DFT results

CC(O)O on Ru(0001) by rev-vdW-DF2 -> shortest C–Ru bond length between adsorbate and surface 1.98 Å, shortest O–Ru bond length between adsorbate and surface 2.09 Å, intra-adsorbate C–C bond length 1.52 Å, max. C-O bond length (adsorbate) 1.34 Å
low quartz (SiO2), P-H pair (P_Si–H_i), charge 0 by r2SCAN meta-GGA (remark: such values missed their lab check) -> initial-state chemical shift of the oxygen 1s binding energy for one atom 1.7 Å from the centre of the defect, referenced to the perfect lattice 0.19 eV, initial-state O 1s core-level binding-energy shift relative to the perfect crystal, averaged over 2 atoms 1.8 Å from the defect center 0.34 eV, initial-state chemical shift of the oxygen 1s binding energy for one atom 2.4 Å from the centre of the defect, referenced to the perfect lattice -0.37 eV, initial-state Si 2p core-level binding-energy shift relative to the perfect crystal, averaged over 2 atoms 2.7 Å from the defect center 0.11 eV, initial-state chemical shift of the oxygen 1s binding energy for one atom 2.7 Å from the centre of the defect, referenced to the perfect lattice 0.11 eV, initial-state chemical shift of the oxygen 1s binding energy for one atom 2.8 Å from the centre of the defect, referenced to the perfect lattice 0.06 eV
polar orthorhombic (Pca21) ZrO2 with Y on 6.25% of the cation sites and Ta on 6.25% of the cation sites, clamped to the polar phase's (001) plane at 0% biaxial strain, in its own lowest orientation, one quasi-random Zr28Y2Ta2O64 cell by r2SCAN+rVV10 (remark: not checked against measurements) -> ΔE vs. polar Pca21 film 0.0 meV per formula unit
gaseous ZrCl(NH2)2⁻, singlet, anion of: diamidochlorozirconium by ωB97M-V//ωB97X-D3(BJ) -> S–T gap E_triplet − E_singlet (without ZPVE) 0.41 eV
HfZrO4 in Pc, interstitial Cr, an ordered alloy, in the lowest form on its migration path by r2SCAN meta-GGA (remark: a rival form or path lies close; the supercell may bias an open shell's anisotropy; not checked against measurements) -> lowest principal value of the force dipole tensor at defect charge q = 0 (positive when it dilates the crystal) 13.4 eV, intermediate eigenvalue of the elastic dipole tensor in charge state 0 (positive for lattice expansion) 15.1 eV, highest principal component of the elastic dipole tensor, P_max (charge state 0, positive for expansion of the host) 17.3 eV
amorphous indium-gallium oxide (3:1 In:Ga), O atom (bonded to 3 In and 1 Ga at 1.91 to 2.28 Å), defect-free, quenched sample 2 by r2SCAN meta-GGA (remark: such values missed their lab check; a learned potential made the glass) -> ¹⁷O QCC (C_Q) 2.87 MHz, quadrupolar asymmetry parameter η_Q 0.41
amorphous MoO3 with 4.1 OH per nm² (a model of molybdenum's native oxide), reaction OH* + H2 → H* + H2O, 1.46 nm² cell by r2SCAN+rVV10 (remark: one patch of a glass that a learned potential made) -> net Bader charge of the reacting O atom at the TS -1.13 e
single gas-phase pair of neutral He and Ge atoms, lowest electronic state found, relative to the separate atoms by scalar-relativistic r2SCAN (remark: not checked against measurements) -> V(r = 0.7 Å) 54.11 eV, V(r = 0.8 Å) 32.82 eV, V(r = 0.9 Å) 20.10 eV, V(r = 1 Å) 12.49 eV, V(r = 1.1 Å) 7.880 eV, V(r = 1.2 Å) 5.060 eV